| crystal | space group | case | experiment | method | calculated smallest direct gap [eV] |
|---|---|---|---|---|---|
| Hf1 N2 Zn1 | P3m1, No. 156 | at 15 GPa | - | B1WC | 4.154 |
| As2 Au1 K4 Rb1 | R3̄m, No. 166 | - | - | WC | 1.009 |
| cubic Si₃N₄ | - | - | band gap 5.05 eV (γ, spinel) | HSE12s | 4.948 |
| Mg2 N3 V1 | C2/c, No. 15 | - | - | HISS+SOC | 2.255 |